According to r2SCAN, Si: silicon with 1 C, 2 O and 1 H added, and 1 Si removed, structure d6726a has a total energy change from the initial state of -1.74 eV.